{"compound": "CN adsorbed on Al-terminated Ni2Al3(10-11)", "method": "optB88-vdW//rev-vdW-DF2", "remark": "the same calculation in rev-vdW-DF2 missed its lab check", "E_f [CH4(g)/NH3(g)/H2(g) reference] [eV]": 1.46}
{"compound": "SiH2CH3 adsorbed on Si-terminated CoSi2(111) precovered with 2.7 Me-amd per nm²", "system": "1.49 nm² cell, Me-amd: N,N'-dimethylacetamidinate", "method": "r2SCAN+rVV10//rev-vdW-DF2", "remark": "the same calculation in rev-vdW-DF2 missed its lab check on clean surfaces; an adsorbed state may be short-lived; the layer has a lower arrangement that the search missed", "E_f [CH4(g)/SiH4(g)/H2(g) reference] [eV]": -0.67}
{"compound": "atomic O on the (110) facet of RhAl terminated by both Al and Rh, precovered with 6.9 Al(CH3) per square nanometre", "system": "supercell area of 1.01 nm²", "method": "RPBE//rev-vdW-DF2", "remark": "the same calculation in rev-vdW-DF2 missed its lab check on clean surfaces; an adsorbed state may be short-lived", "formation energy with H2O(g) and H2(g) as reference states [eV]": 1.12, "ΔΔE_ads vs. clean surface (positive = weaker binding) [eV]": 1.24}
{"compound": "O_i near the a-ZrO2/a-Al2O3 interface", "system": "interface 1, 4.9 Å into a-Al2O3, charge +2: bonded to 2 Al + 1 O, charge -2: bonded to 4 Al, E_F at VBM of a-ZrO2, against gas-phase O2 molecules", "method": "HSE06", "remark": "one site in one model; includes a wider rearrangement of the stack; not converged with the cell's size; not checked against measurements", "defect formation energy E_f for q = -1 [eV]": 3.26}
{"compound": "atomic H on Ir (111) pre-dosed with Me-amd at 2.5 nm⁻²", "system": "1.61 nm² cell, Me-amd: N,N'-dimethylacetamidinate", "method": "optB88-vdW//rev-vdW-DF2", "remark": "the same calculation in rev-vdW-DF2 missed its lab check on clean surfaces", "formation energy relative to H2(g) [eV]": -0.46}
{"compound": "CFCCHC(CF2)O on the Al/Cu-terminated (101) facet of the θ phase of CuAl2", "method": "RPBE//rev-vdW-DF2", "remark": "the same calculation in rev-vdW-DF2 missed its lab check; the surface itself rearranges", "formation energy referenced to gas-phase H2O, CH4, HF and H2 [eV]": 10.99}
{"compound": "cyclo[C(CH2CH3)CH2CH2CHCH] adsorbed on Al/Ru-terminated RuAl(110)", "method": "rev-vdW-DF2", "remark": "this method missed its lab check", "formation energy with CH4(g) and H2(g) as reference states [eV]": 4.69}
{"compound": "O_i near the a-Al2O3/a-In3GaZn2O8 interface", "system": "2.6 Å into the amorphous In3GaZn2O8 from interface 2, bonded to 1 O + 1 Zn at charge +1, bonded to 1 Ga + 1 In + 1 Zn at charge -2, Fermi level at the VBM of amorphous In3GaZn2O8, against O2 molecules", "method": "HISS", "remark": "one site in one model; not checked against measurements", "defect formation energy E_f for q = 0 [eV]": 0.73}
{"compound": "CHOH adsorbed on Rh(111) precovered with 1.9 (MeCp) per nm²", "system": "1.57 nm² cell", "method": "r2SCAN+rVV10//rev-vdW-DF2", "remark": "the same calculation in rev-vdW-DF2 missed its lab check on clean surfaces; the slab's lower magnetic state isn't used", "E_f [CH4(g)/H2O(g)/H2(g) reference] [eV]": 1.30}
{"compound": "interstitial hydrogen near the Si2N2O/Si(001) heterointerface", "system": "interface 1, 0.5 Å into the Si, coordinated by 1 Si in charge state +1 and 1 Si in charge state -1, Fermi level at the valence-band maximum of Si, relative to the H2 molecule", "method": "r2SCAN", "remark": "one site in one model; not checked against measurements", "defect formation energy E_f for q = 0 [eV]": 0.88}
{"compound": "Hf on In's site near the interface of amorphous HfO2 on amorphous In3GaZn2O8", "system": "4.6 Å into the amorphous In3GaZn2O8 from interface 1, at a site bonded to 6 O, Fermi level at the VBM of amorphous In3GaZn2O8, against hcp Hf and tetragonal In", "method": "HISS", "remark": "one site in one model; a hybrid's energy for a metal is a doubtful reference; not checked against measurements", "defect formation energy E_f for q = +1 [eV]": -8.81}
{"compound": "Ni(CH3N(CH2)CH2CH2N(CH3)CH3)/NiAl(100) (Al-terminated)", "method": "r2SCAN+rVV10//rev-vdW-DF2", "remark": "the same calculation in rev-vdW-DF2 missed its lab check", "reaction energy to form it from solid nickel and gaseous CH4, NH3 and H2 [eV]": 4.01}
{"compound": "In_i near the a-HfO2/a-InGaZn4O7 interface", "system": "4.4 Å into the amorphous InGaZn4O7 from interface 1, bonded to 5 O at charge +3, Fermi level at the VBM of amorphous InGaZn4O7, against tetragonal In", "method": "r2SCAN", "remark": "one site in one model; includes a wider rearrangement of the stack; the defect moves or rebonds away from this site; not converged with the cell's size; not checked against measurements", "defect formation energy E_f for q = +3 [eV]": -3.65}
{"compound": "Zn replacing Hf near the interface of an amorphous HfO2 layer on amorphous InGa3Zn2O8", "system": "located 5.6 Å from interface 2 within amorphous HfO2, 7 O nearest neighbours, E_F at VBM(a-InGa3Zn2O8), μ referenced to hcp Zn, hcp Hf", "method": "HSE06", "remark": "one site in one model; includes a wider rearrangement of the stack; not converged with the cell's size; a hybrid's energy for a metal is a doubtful reference; not checked against measurements", "defect formation energy E_f for q = 0 [eV]": 9.04, "defect formation energy E_f for q = -1 [eV]": 10.60}
{"compound": "near-interface H interstitial at SiO2 on GaN(1-100)", "system": "0.1 Å into the amorphous SiO2 from interface 1, bonded to 1 O at charge +1, bonded to 1 Si at charge -1, Fermi level at the VBM of GaN, against H2 molecules", "method": "HSE06", "remark": "one site in one model; its depth differs with its charge; not checked against measurements", "defect formation energy E_f for q = +1 [eV]": -2.66}
{"compound": "amorphous Ga-Zn-O (Ga:Zn = 1:2) containing one interstitial O2 molecule", "system": "located by a void, where at net charge 0 it sits as triplet molecular O2, one O free of metal bonds and the other forming a 2.49 Å Zn–O bond, electron chemical potential at the CBM, gaseous O2 as reference state", "method": "HSE06", "remark": "a learned potential made the glass; not checked against measurements, and a related check on crystals missed; without dispersion; one site in one model", "E^f (q = 0) [eV]": 0.49, "E^f (q = -1) [eV]": -0.22, "E^f (q = -2) [eV]": -0.83}